Calculations on COOH on rhodium(111) with a Me-amd precoverage of 2.5 per nm² (1.57 nm² cell, Me-amd: N,N'-dimethylacetamidinate) with rev-vdW-DF2 yield a smallest bond length between O of the adsorbate and Rh of the surface of 2.20 Å, a smallest bond length between C of the adsorbate and Rh of the surface of 1.97 Å, a largest O-C bond length inside the adsorbate of 1.34 Å and a d_O–H of the adsorbed species of 1.00 Å.
With r²SCAN, we obtain for an In atom (with a share of the trapped electrons; neighbours O at 2.03, 2.15 and 2.17 Å; nearest metal Zn at 2.50 Å; 1.77 Å from the defect) at an O vacancy with one H 3.4 Å away (charge -1; as H on metal; the missing O was bonded to 4 Zn; the metals nearest to the vacant site are In at 1.8 Å, Zn at 1.9 Å, Zn at 1.9 Å, Zn at 2.7 Å and Zn at 3.1 Å) in amorphous In-Zn oxide (In:Zn = 1:3) (remark: such values missed their lab check, which had only other elements; a learned potential made the glass; it may ionize in a larger cell; metals trap two of the electrons, and in HSE06 such forms are almost never as stable as charge +1) an indium-115 quadrupolar coupling C_Q of -370 MHz and an asymmetry η_Q of the quadrupole coupling tensor of 0.64.
With RPBE ΔSCF on r²SCAN+rVV10 geometries, we obtain for an O atom (in Cl3MoO; bonded to Mo) of the adsorbed product of the step MoOCl4 → MoOCl3* + Cl* on clean Pt(111) surface (areal coverage of 0.94 per square nanometer) (remark: its lab check passed, but had no case like this; the program warned about the relaxation's electronic state; the product may have lower forms) an O 1s binding energy (referenced to the Fermi level, calibrated to one measured line) of 530.18 eV.
With r²SCAN+rVV10, we obtain for the reaction O-H* + Ti(OiPr)4 → O-Ti(OiPr)3* + iPrOH (first ligand exchange) on hydroxylated β-Ga2O3(010), with 5.8 terminal OH and 5.8 bridging OH per nm² (1.37 nm² cell) (remark: crowded by its periodic images) a Bader charge of the reacting H atom at the transition state of 0.63 e and a Bader charge of the reacting Ti atom at the transition state of 2.33 e.
Calculations on the transition state of the gas-phase silylation SiBr4 + SiHCl3 → SiBr3SiCl3 + HBr (singlet path) with ωB97X-D3(BJ) yield a forming H–Br bond length of 1.82 Å and a H–Br Mayer bond order (forming bond) of 0.30.
With HSE, we obtain for rhodium on the gallium site (Rh_Ga) in zinc-blende gallium monophosphide (net magnetization 1 μB (q = +1), 0 μB (q = 0)) (remark: the spin is unsure) a ΔQ (+1/0) of 4.27 amu^½ Å and a max. atomic displacement, +1/0 of 0.22 Å.
Calculations on a free-standing 1.3 nm thick (0001) film of TaN (P-6m2) (9 atomic layers, both faces Ta-terminated, with 6.7 O atoms/nm² adsorbed in an ordered layer on the top face, 300 K, current along [11-20], by projection on atomic spheres) with r²SCAN (remark: a slightly lower magnetic state may exist) yield a fraction of the ballistic conductance carried by layer 6 from the top (N) of 0.3 %, a fraction of the ballistic conductance carried by layer 7 from the top (Ta) of 5.1 %, a fraction of the ballistic conductance carried by layer 8 from the top (N) of 2.1 % and a fraction of the ballistic conductance carried by layer 9 from the top (Ta) of 48.7 %.
Calculations on an N atom (in C2H6N; bonded to 2 C, and to Ir of the surface) of the adsorbed product of the step Ti(NMe2)3* → Ti(NMe2)2* + NMe2* (earlier: Ti(NMe2)4 dissociates at its bond to NMe2) on bare Ir(111) (coverage 0.98 per nm²) with r²SCAN on r²SCAN+rVV10 geometries (remark: the product may have lower forms) yield a ground-state partial charge on N from Bader analysis of -1.05 e, a Bader charge of N with the core hole (hole charge included) of -1.12 e and a ΔN_Bader of the adsorbate (core-hole state minus ground state, overestimates charge transfer) of 0.80.
Calculations on an N dangling bond + F, backed by two Si, near the interface of Si3N4 on polar Al0.25Ga0.75N faces (3.3 Å on the a-Si3N4 side of interface 1, Al0.25Ga0.75N(0001) metal face) with HISS (remark: one site in one model; shallow levels aren't counted; a lower structure may be missing; the passivant doesn't stay bonded at the defect; the defect moves or rebonds away from this site; a nearby site is lower; a lower state of another sort isn't counted) yield a charge state with minimum formation energy at the Al0.25Ga0.75N VBM of 0.00 e and a lowest-energy charge state with the Fermi level at the Al0.25Ga0.75N CBM of -2 e.
With binary-encounter-Bethe (BEB) theory on G0W0 levels//ωB97X-D3(BJ), we obtain for gaseous TaOI (name: iodooxotantalum) (remark: not checked against measurements; a ground state's spin is unsure) a total electron-impact ionization cross section at 8 eV of 0.00357 Å², a total electron-impact ionization cross section at 10 eV of 0.431 Å², a total electron-impact ionization cross section at 12 eV of 1.56 Å², a total electron-impact ionization cross section at 15 eV of 3.86 Å², a total electron-impact ionization cross section at 20 eV of 6.85 Å² and a total electron-impact ionization cross section at 30 eV of 10.2 Å².
Calculations on H on P's site in zinc-blende BP (F-43m) (charge +2, H relaxed off the site, no free-carrier scattering, 1e20 defects/cm³) with PBEsol (partly with r²SCAN force constants) + T-matrix and Boltzmann transport (remark: the same calculation in r2SCAN missed its lab check on dopants that give free carriers; from a small supercell, whose images affect the defect strongly) yield an average phonon-defect scattering rate at 1.5 THz due to force-constant changes only of 0.52 ns⁻¹, an average phonon-defect scattering rate at 2 THz due to force-constant changes only of 1.8 ns⁻¹, an average phonon-defect scattering rate at 3 THz due to force-constant changes only of 80 ns⁻¹, an average phonon-defect scattering rate at 4 THz due to force-constant changes only of 43 ns⁻¹, an average phonon-defect scattering rate at 6 THz due to force-constant changes only of 240 ns⁻¹ and an average phonon-defect scattering rate at 8 THz due to force-constant changes only of 200 ns⁻¹.
Calculations on boron on the carbon site paired with a carbon monovacancy (B_C–V_C) in 3C-carborundum (F-43m) (3C polytype, charge 0, spin 1/2, about Cs symmetry, nucleus: C with 4 Si at 1.86 to 1.89 Å, 3.72 Å from the atom with the most spin, mean of 2 alike) with HSE yield a smallest-magnitude principal value of the ¹³C hyperfine tensor of 12.6 MHz, a ¹³C hyperfine principal value A_2 (intermediate in magnitude) of 12.7 MHz, an A(¹³C) principal value (largest in magnitude) of 21.0 MHz and a core-polarization contribution to the ¹³C isotropic hyperfine coupling constant of -2.47 MHz.
Calculations on Pt on Si's site next to S on Si's site in diamond cubic Si (Fd-3m) (charge -1, spin 1/2, about Cs symmetry, nucleus: Si with 1 S at 2.20 Å and 3 Si at 2.32 to 2.39 Å, 3.73 Å from the atom with the most spin, mean of 2 alike) with HSE (remark: this charge is never the stable one; the isotropic part lacks core polarization) yield a ²⁹Si principal hyperfine coupling constant (smallest in magnitude) of -11.0 MHz, a ²⁹Si hyperfine parameter A_2 (principal values ordered by magnitude) of -11.3 MHz and a largest-magnitude principal value of the ²⁹Si hyperfine tensor of -14.8 MHz.
Calculations on an O atom (bonded to 2 In and 2 Zn; 3.29 Å from the defect) at an O vacancy holding one H (charge +1; as H on metal; the missing O was bonded to 2 In and 2 Zn; nearest metals Zn at 1.9 Å, In at 2.2 Å, In at 2.4 Å, Zn at 2.7 Å and Zn at 3.6 Å) in amorphous In-Zn oxide (In:Zn = 1:5) with r²SCAN (remark: not checked against measurements; a learned potential made the glass; without the cell's charged background, about 0.2 eV higher per unit of positive charge; with the core hole its sign may differ) yield an O 1s BE shift (initial state only) vs. mean O BE of the defect-free film of 0.29 eV and an initial-state O 1s core-level binding energy shift relative to the same atom in the defect-free structure of 0.13 eV.
Calculations on hydrogen loss from adsorbed CH3N (CH3N* → CH2N* + H*) on the Ni/Si-terminated NiSi(010) slab with bulk axes b < a < c with optB88-vdW//rev-vdW-DF2 (remark: not checked against measurements) yield a surface reaction energy ΔE, each adsorbate in its own cell of 0.48 eV.
With r²SCAN+rVV10, we obtain for a surface Ge atom (bonded to Cl and 2 Ge, and to O of the adsorbate; 1.7 Å below the adsorbate-free surface's top heavy atom) beside reacted RuO4 (inserted into a surface bond) on chlorine-passivated Ge(100)-2×1 surface with a single Cl on every dimer atom (areal coverage of 0.78 per square nanometer) (remark: other products may be lower) a Ge–Cl bond length of 2.14 Å, a Ge-Ge bond length (min) of 2.46 Å, a longest Ge–Ge bond length of 2.52 Å and a surface–adsorbate Ge–O bond length of 1.84 Å.
With binary-encounter-Bethe (BEB) theory on G0W0 levels//ωB97X-D3(BJ), we obtain for gaseous SbH2(NCO) (name: dihydrido(isocyanato)antimony) (remark: this method missed its lab check) a maximum total EI cross section of 9.78 Å².
Calculations on thermal ALD of Ru on Ru(0001) from RuCl4, then Al(CH3)3 (doses: 10 Pa for 2 s then 100 Pa for 10 s, with 5 s purges) with a mean-field microkinetic model on rev-vdW-DF2 (worse than guessing on published processes) (remark: this model missed its lab check; no growth of Ru, with solid C favoured; that may be false, as this functional puts deposition too far uphill) yield a net GPC (Ru, 100 °C) of 0.015 atoms/nm².
Calculations on aluminum on the gallium site paired with beryllium on the gallium site (Al_Ga–Be_Ga) in wurtzite gallium mononitride (charge 0, spin 1/2, about Cs symmetry, nucleus: Al with 4 N at 1.88 to 1.90 Å, part of the defect, 1.89 Å from the atom with the most spin) with r²SCAN on HSE06 geometries yield an aluminum-27 nuclear quadrupole coupling eQV_zz/h of 4.17 MHz and a spin-up minus spin-down electron count in the atom's Voronoi cell of -0.003 electrons.
Calculations on atomic O adsorbed on Mo(321) precovered with 7.2 Cl per nm² (1.11 nm² cell) with RPBE//rev-vdW-DF2 (remark: the same calculation in rev-vdW-DF2 missed its lab check on clean surfaces) yield a formation energy referenced to gas-phase H2O and H2 of -0.76 eV and a ΔΔE_ads vs. clean surface (positive = weaker binding) of 0.66 eV.
With HSE, we obtain for phosphorus on the sulfur site (P_S) in zinc-blende ZnS (F-43m) (net magnetization 1 μB (q = 0), 0 μB (q = -1)) (remark: such values missed their lab check) a luminescence band width at 0 K for capture of an electron by the defect with charge 0 of 0.29 eV and an emission FWHM at 0 K for hole capture in charge state -1 of 0.21 eV.
Calculations on interstitial O in amorphous InGaZnO4 of low density (4.75 g/cm³) (at a site where it rests at charge 0 as a peroxide ion, with O bonded to Ga at 1.91 Å, Zn at 2.03 Å, and O bonded to Ga at 1.89 Å, Zn at 2.20 Å, Fermi level at the conduction band minimum, against ½O2) with HSE (remark: a learned potential made the glass; not checked against measurements, and a related check on crystals missed; one site in one model; a lower form exists) yield a formation energy in charge state 0 of 1.03 eV.
With r²SCAN with semicore states, we obtain for a Ga atom (bonded to 4 O at 1.83 to 1.89 Å) in amorphous mixed oxide of indium, gallium and zinc in the atomic proportions 3:2:1 (quenched sample no. 6, free of defects) (remark: such values missed their lab check; a learned potential made the glass) a ⁷¹Ga quadrupole coupling C_Q (eQV_zz/h) of -19.5 MHz.
With LAK on r²SCAN geometries, we obtain for an O atom (bonded to 3 In and 1 Ga; 3.05 Å from the defect) at interstitial H (charge +1; as a hydroxyl; nearest metals Ga at 2.4 Å, Ga at 2.6 Å, Ga at 2.7 Å, In at 2.8 Å and In at 2.9 Å) in In-Ga-O in the amorphous phase (In:Ga at. ratio 1:5) (remark: such values missed their lab check; a learned potential made the glass) a C_Q(¹⁷O) of 2.43 MHz.
With r²SCAN, we obtain for vanadium on the zirconium site in m-zirconium(IV) oxide (net magnetization 2 μB (q = -1), 3 μB (q = -2)) (remark: the host also self-traps holes; such energies were too low in their lab check) a vertical emission energy for radiative hole capture at charge state -2 of 2.89 eV.
With rev-vdW-DF2, we obtain for the band of the rock of CH3 bonded to N (mixed with the N-C stretch of CH3 bonded to N; the highest in wavenumber of 4 such; one mode per cell) at the reacting site after the step SiMe3(NMe2) → SiMe3* + NMe2* on bare hexagonal La2O3(0001) (1.2 nm² cell) (remark: not checked against measurements; the product may have lower forms) an IR intensity per cell from the dynamic dipole normal to the surface of 7.7 km/mol.
With HISS, we obtain for substitutional nitrogen (N_O) with additional fluorine near the a-SiO2/a-InGaZnO4 heterointerface (a-InGaZnO4 side of interface 1, d = 6.5 Å) (remark: one site in one model; a metastable level in HSE06; the glass itself may hold the carrier; includes a wider rearrangement of the stack; an unsure charge correction; the same calculation in HSE06 missed its lab check) a +3/+2 trap level above the valence band edge of amorphous InGaZnO4 of 3.19 eV.
With r²SCAN+rVV10, we obtain for the band of the O-H stretch of hydrogen-bonded OH bonded to Si (mixed with the antisymmetric C-H stretch of CH3 bonded to N; C-H stretch of CH3 bonded to N; the lower in wavenumber of 2 such; one mode per cell) at the reacting site after the step O-H* + Mo(NMe2)4 → O-Mo(NMe2)3* + HNMe2 on α-cristobalite SiO2(101) with 4.9 single silanols per nm² (1.6 nm² cell) (remark: the product may have lower forms) an average bond length for the stretching mode of 0.999 Å, a k_∥ (Cartesian, interatomic, along the bond) of 32.6 eV/Å², a weight of the assigned motion in the band of 60 % and a H-bond length d(H···N) of 1.76 Å.
Calculations on gaseous IrCp(CO) (name: carbonyl(cyclopentadienyl)iridium) with G0W0@ωB97X-D3(BJ)//ωB97X-D3(BJ) (remark: not checked against measurements; a ground state's spin is unsure) yield a binding energy of the occupied level numbered 13 from the HOMO, degenerate sets counted once of 14.1 eV, a binding energy of the occupied level numbered 14 from the HOMO, degenerate sets counted once of 14.4 eV, a binding energy of the occupied level numbered 15 from the HOMO, degenerate sets counted once of 14.6 eV, a binding energy of the occupied level numbered 16 from the HOMO, degenerate sets counted once of 15.1 eV, a binding energy of the occupied level numbered 17 from the HOMO, degenerate sets counted once of 15.9 eV and a binding energy of the occupied level numbered 18 from the HOMO, degenerate sets counted once of 18.1 eV.
Calculations on nitrogen on the oxygen site paired with a hydrogen interstitial defect (N_O–H_i) in periclase (magnesium monoxide) (charge +1, spin 1/2, about Cs symmetry, nucleus: O with 6 Mg at 2.07 to 2.16 Å, 2.93 Å from the atom with the most spin, mean of 2 alike) with DD-PBE0 on HSE06 geometries yield an a_iso(¹⁷O) of -9.87 MHz, a ¹⁷O dipolar hyperfine coupling T (A∥ = a_iso + 2T) of -9.61 MHz, a quadrupolar coupling constant χ of oxygen-17 of -1.07 MHz and a spin-up minus spin-down electron count in the atom's Voronoi cell of 0.054 electrons.
Calculations on the transition state of the gas-phase reaction Ru(cyclo[CHCHCHCHN])(EtCp) + Si(NH2)4 → Ru(cyclo[CHCHCHCHN])(NH2) + Si(NH2)3(cyclo[C(CH2CH3)CHCHCHCH]) (singlet path, step 2 of 2; second reactant: a molecular model of an amino group; surface modeled: silicon nitride) with ωB97X-D3(BJ) yield a Si-C bond distance (bond that forms during the reaction) of 1.90 Å and a Si-C Mayer bond order (bond formed by the reaction) of 0.91.
With ωB97M-V//r²SCAN+rVV10, we obtain for the ligand transfer O* + GeF4 → O-GeF3* + F*, which hands F to a top Hf atom (originally bonded to 6 O) on pristine monoclinic HfO2(-111) (1.31 nm² slab cell) (remark: not checked against measurements; a higher saddle may lie on the way; the saddle covers only a later part of the step) an intrinsic activation energy (relative to the adsorbed reactant) of 0.09 eV, an E_TS − E_separated reactants of -2.76 eV and a largest cumulative energy rise between any state and a later one on the reaction pathway of 0.09 eV.